* GdOBr [No. 129]: PBE+D3(BJ) magnetic moment 2.33 μB/atom
* W₂MoSi₆ [No. 21], biaxially strained by +3% in the (001) plane: DFT (PBEsol) strain-induced change in total energy 29.57 meV atom⁻¹, half-trace of the in-plane stress tensor (compression negative) 11.24 GPa